compound & symmetry & case & functional & remark & result \\
\hline
beta-silicon nitride & No. 176 & silicon-on-nitrogen antisite, charge 0, spin 1/2, on the N site with 3 Si at a mean 1.73 Å, about C3h symmetry, nucleus: N with 3 Si at 1.73 Å, 5.78 Å from the atom with the most spin, mean of 2 alike & HSE06 & this charge is never the stable one & nitrogen-14 hyperfine interaction tensor eigenvalue closest to zero 0.33 MHz; intermediate-magnitude principal value of the ¹⁴N hyperfine tensor 0.33 MHz; ¹⁴N HFC tensor principal value of greatest magnitude 1.00 MHz; core spin-polarisation contribution to the ¹⁴N Fermi contact term -0.18 MHz \\
adsorbate-free Si(001)-(2x1) & - & band of the antisymmetric Si-Cl stretch of Cl bonded to Si (one mode per cell) at the reacting site after the step SiH2Cl2(g) → SiHCl2* + H* (at neighbouring atoms of two dimers in one row (bare Ge and bare Ge)), 2.4 nm² cell & r2SCAN+rVV10 & the product may have lower forms & ν̃_harm 566 cm^-1 \\
cyclo[CH(O)CHCHCHCHCH] surface species on molybdenum (321) & - & - & RPBE//rev-vdW-DF2 & the same calculation in rev-vdW-DF2 missed its lab check & formation energy taking H₂O(g), CH₄(g) and H₂(g) as reference states 6.13 eV \\
SiHCl(ads) → SiH(ads) + Cl(ads) on HfSi(210) (Si termination, b < c < a setting) & - & - & RPBE//rev-vdW-DF2 & - & E_a from the adsorbed reactant 0.16 eV \\
aqueous reaction Si(OH)(CH3)2(OSi(OH)3) + H3PO4 → Si(OH)(CH3)2(OP(O)(OH)2) + Si(OH)4 & - & undissociated molecules at 1 mol/L in pure water, no explicit solvent & PBE0-D3(BJ)/SMD//B3LYP-D4 & checked against only a few measurements & change in Gibbs energy on reaction at 25 °C 0.1 kJ mol⁻¹ \\
HN(CH₃)₂_ads → N(CH₃)₂_ads + H_ads on silicon-terminated NiSi₂(111) & - & - & rev-vdW-DF2 & this method missed its lab check & E_a from the adsorbed reactant 1.04 eV; transition-state energy relative to the gas-phase reactant -0.13 eV \\
gaseous C2F5 & - & name: pentafluoroethyl radical & ωB97M-V without VV10//ωB97X-D3(BJ) & not checked against measurements & average static electronic dipole polarizability 4.64 Å3 \\
an adlayer of CH3O on Si-terminated tetragonal MoSi2(112) & - & 1.24 nm² cell & rev-vdW-DF2 & not checked against measurements; the surface itself rearranges & ΔE_f per adsorbate at θ = 6.5 nm⁻² (ref. CH₄(g), H₂O(g), H₂(g)) -0.10 eV; ΔE_f per adsorbate at θ = 7.3 nm⁻² (ref. CH₄(g), H₂O(g), H₂(g)) -0.03 eV; ΔE_f per adsorbate at θ = 9.7 nm⁻² (ref. CH₄(g), H₂O(g), H₂(g)) 0.20 eV \\
amorphous In-Ga-Zn oxide (In:Ga:Zn = 2:1:1) & - & In atom (neighbours O at 2.10, 2.12, 2.12, 2.23, 2.42 and 2.52 Å; nearest metal Zn at 3.27 Å; 3.18 Å from the defect) at interstitial H (charge +1; as a hydroxyl; nearest metals Zn at 2.5 Å, In at 2.7 Å, In at 2.8 Å, In at 3.2 Å and In at 3.2 Å) & LAK ΔSCF on r2SCAN geometries & not checked against measurements; a learned potential made the glass; without the cell's charged background, about 0.2 eV higher per unit of positive charge & core-electron binding energy shift ΔCEBE of In 3d from the In mean in the defect-free film 0.03 eV \\
a free-standing (01-12) film of 5 cation layers cut from α (corundum, R-3c) Al2O3 & - & indexed on a 4.8 × 4.8 × 13.0 Å cell, bare & r2SCAN+rVV10 & not checked against measurements; the k-mesh can miss a band edge & depth of the bulk conduction band minimum below the higher of the two surface vacuum levels 1.91 eV; electron affinity (EA) based on the bulk conduction band edge, on the side where the vacuum level is lower 0.04 eV \\
pristine rutile SnO₂(110) & - & reaction Sn* + SiF4(g) → [1 Si in Sn's place]* + SnF4(g) at a top Sn atom (originally bonded to 5 O), 1.29 nm² cell & RPBE//r2SCAN+rVV10 & not checked against measurements; sensitive to the slab's thickness & energy of reaction for the conversion 2.13 eV \\
amorphous Ga-Zn oxide (Ga:Zn = 1:1) & - & O atom (neighbours Ga at 1.85 Å (which has 4 O), Zn at 1.94 Å (3 O), Zn at 2.02 Å (4 O), Zn at 2.09 Å (3 O); 2.77 Å from the defect) at an O vacancy (charge +1; the missing O was bonded to 4 Zn; nearest metals Zn at 1.9 Å, Zn at 1.9 Å, Zn at 2.1 Å, Zn at 2.8 Å and Ga at 3.3 Å) & r²SCAN & not checked against measurements; a learned potential made the glass; this form is never the stable one in HSE06 & oxygen-17 isotropic hyperfine coupling (HFC) -76.0 MHz; principal ¹⁷O HFCC (smallest in magnitude) -64.0 MHz; ¹⁷O hyperfine tensor eigenvalue of second-largest magnitude -64.0 MHz; largest-magnitude principal component of the oxygen-17 hyperfine interaction -100 MHz \\
4H-SiC & P63mc & B on Si's site next to interstitial C, 4H polytype, charge 0, spin 1/2, on the hexagonal site of Si, about Cs symmetry, nucleus: C with 1 B at 1.46 Å and 2 C at 1.52 Å, part of the defect and with the most spin & HSE06 & - & A_iso(¹³C) 84.9 MHz; anisotropic ¹³C HFC A_aniso (A∥ = A_iso + 2A_aniso) 61.0 MHz; site spin magnetisation (Voronoi-cell integration) 0.594 electrons; s-orbital spin population in the atom's PAW sphere 0.023 electrons; net p-electron spin within the atom's projector augmented-wave sphere 0.334 electrons \\
gaseous methoxo(methyl)bis(methylcyclopentadienyl)hafnium (Hf(MeCp)2Me(OMe)) & - & C atom (bonded to 3 H and C; one of 2 alike), isolated molecule & HSE06 ΔSCF on r2SCAN+rVV10 geometries & its lab check passed, but lacked some of these elements & C 1s BE (vs. E_vac, one-point calibration to experiment) 290.46 eV; XPS chemical shift of C 1s vs. C bonded to 4 H in CH₄(g) -0.38 eV \\
monoclinic P21/c Hf₀.₅Zr₀.₅O₂ with 6.25% cation-site Gd doping and 1.56% of O sites vacant for charge compensation & - & clamped to the polar phase's (111) plane at +2% biaxial strain, in its own lowest orientation, one quasi-random Hf15Zr15Gd2O63 cell & r2SCAN+rVV10 & - & mean net Bader charge of Gd 2.20 e; mean net Bader charge of Hf 2.71 e; mean net Bader charge of Zr 2.67 e; mean net Bader charge of O -1.35 e \\
Si0.5Ge0.5(100)-(2×1), with one H on each dimer atom & - & C atom (in CF2; bonded to 2 F, and to Si and Ge of the surface) of reacted CF2 (inserted into a surface Ge-Si bond), coverage 0.82 per nm² & r2SCAN ΔSCF on r2SCAN+rVV10 geometries & not checked against measurements; one random arrangement of the alloy; other products may be lower & XPS chemical shift of C 1s vs. C bonded to 2 F in CF₂(g) -6.08 eV; initial-state term of ΔE_B(C 1s) relative to C attached to 2 F in CF₂ gas -1.45 eV; final-state contribution to the C 1s core-level shift relative to C bonded to 2 F in gas-phase CF₂ -4.63 eV \\
orthorhombic LuGe₂ & No. 63 & r2SCAN structure, axes c < a < b & PBEsol & - & (ρ₀λ)_a, constant mean free path 12.2 ×10⁻¹⁶ Ω m²; product of bulk resistivity and electron mean free path for current along b, with constant mean free path 22.6 ×10⁻¹⁶ Ω m²; product of bulk resistivity and electron mean free path for current along c, with constant mean free path 9.47 ×10⁻¹⁶ Ω m²; ρλ product (constant mean free path, from the direction-averaged conductivity) 12.9 ×10⁻¹⁶ Ω m² \\
a-In–Ga–Zn–O with cation ratio In:Ga:Zn = 2:2:1 & - & O atom (bonded to 3 Ga at 1.86 to 1.96 Å), defect-free, quenched sample 5 & r2SCAN with semicore states & such values missed their lab check; a learned potential made the glass & nuclear quadrupole coupling constant C_Q of ¹⁷O -2.84 MHz \\
AlH adsorbed on θ-CuAl₂(001) with Al termination & - & - & rev-vdW-DF2 & - & closest Al(ads)–Cu(surf) contact 2.62 Å; shortest adsorbate-surface Al-Al bond length 2.69 Å; closest H(ads)–Al(surf) contact 1.75 Å; d(Al–H) in the adsorbate 1.78 Å \\
monoclinic ZrO2 & P21/c & La on Zr's site, charge +2, spin 3/2, about C1 symmetry, nucleus: Zr with 7 O at 2.01 to 2.35 Å, 6.66 Å from the atom with the most spin & HSE06 & a lower, rearranged state exists; the isotropic part is numerically unsure by about 3 MHz; the isotropic part lacks core polarization & isotropic ⁹¹Zr HFCC 5.07 MHz \\
bare CoSi2(111), ending in a Si-Co-Si trilayer & - & etch step CH3Cl(g) → CH3 (on 1 Si) + Cl (on 1 Si) (CH3Cl breaking its C-Cl bond), 1.10 nm² cell & transition-state theory on rev-vdW-DF2//r2SCAN+rVV10 & not checked against measurements; a structure isn't fully relaxed; its electronic state is in doubt & log10 r (r in s⁻¹ per free site) from the gas phase at 1 Torr, 25 °C -9.4; log10 r (r in s⁻¹ per free site) from the gas phase at 1 Torr, 250 °C -4.5; log10 r (r in s⁻¹ per free site) from the gas phase at 1 Torr, 600 °C -1.6; log10 of the unimolecular rate constant in s⁻¹ at 25 °C, adsorbed state to transition state -2.5; log10 of the unimolecular rate constant in s⁻¹ at 250 °C, adsorbed state to transition state 3.7 \\
Pca2_1 HfO₂ (001) slab in vacuum (8 cation layers) & - & polar axis c, with 1 × (OH⁻ added on the positive face and H⁺ added on the negative face) per 26 Å² cell & r2SCAN+rVV10 & not checked against measurements & mean bond distance from O to its 2 nearest-neighbor cations at the surface the polarization points toward 1.99 Å; average Bader charge of 2-fold coordinated O on the positive polar surface -1.28 e; mean bond distance from O to its 4 nearest-neighbor cations at the surface the polarization points toward 2.20 Å; average Bader charge of 4-fold coordinated O on the positive polar surface -1.36 e; average cation–OH bond length for 2-fold coordinated OH on the positive polar surface 2.23 Å; average net Bader charge of 2-fold cation-coordinated OH at the positive polar surface -0.70 e \\
Ru(0001) with a quarter monolayer of atomic oxygen adsorbed at hcp hollows in a (2×2) arrangement & - & N atom (bonded to 2 N, and to 2 Ru of the surface) of intact adsorbed benzotriazole, coverage 0.99 per nm² & r2SCAN ΔSCF on r2SCAN+rVV10 geometries & not checked against measurements & core-level N 1s binding-energy shift (relative to N bonded to 2 N in gaseous benzotriazole, after adding the adsorbate-free surface's work function) -0.54 eV; initial-state part of the N 1s shift (relative to N bonded to 2 N in gaseous benzotriazole, after adding the adsorbate-free surface's work function) 2.81 eV; final-state (screening) part of the N 1s shift (relative to N bonded to 2 N in gaseous benzotriazole, after adding the adsorbate-free surface's work function) -3.35 eV \\
TiN(100) (clean surface) & - & reaction MoCl5 → MoCl4* + Cl* at a full inhibitor layer of butanal (bound by butanal → C4H7O* + ½ H2; 5.6 per nm²), less one molecule per cell,, 1.78 nm² cell & r2SCAN+rVV10 & not checked against measurements; from a constrained structure, not a true saddle; its electronic state is in doubt; the adsorbed precursor is ionized, so this holds only at about one per cell & barrier height measured from the adsorbed state 0.36 eV \\